Computed values

GeSiO4 [C2], (001) surface, 19.0 Å film by RPBE -> calculated smallest direct gap 3.380 eV
rubidium potassium chromium fluoride Rb2KCrF6 [Fm-3m], (1 1 0) surface, 6.3 Å thick by MACE-MPA-0 (machine-learned potential) -> surface energy per unit area 0.36 J m-2
TiSnS2Se2 [P2/m], sheet, 2-layer stack by PBE+D3(BJ) -> mean NN distance 2.519 Å, out-of-plane distance between the outermost atoms 9.159 Å, mean spacing of neighbouring layers 5.895 Å
NbSnS4 [C2/m] by PBE+D3(BJ) -> mean spacing of neighbouring layers 5.560 Å
ordered Sn0.125Ge0.875 [I-42m], neutral tin-on-germanium antisite defect (site 2 of 3), Sn-rich environment, 32 atoms per supercell by DFT (PBE) -> ΔE_f 0.24 eV
Li3Sb [Fm-3m], neutral Sb vacancy, 64-atom cell by HSE06 hybrid DFT -> calculated widest gap in the density of states around E_F 1.162 eV, calculated energy separation between the highest filled and lowest empty states 0.000 eV, net spin magnetization integrated over the cell 1 μB, maximum spin magnetic moment on a single atom 0.019 μB; vs experiment: undoped Li3Sb (β, Fm-3m): band gap = 1.25 eV
In2CS [R3m], (11-20) surface, 7.7 Å thick by DFT (PBE) -> E_vac − E_VBM 4.92 eV
thorium cobalt arsenide ThCo2As2, (100) film, roughly 8 angstroms thick, using the ordered phase's crystallographic axes, outermost cobalt atoms replaced by ruthenium by r2SCAN meta-GGA (remark: doubtful) -> work function Φ 3.94 eV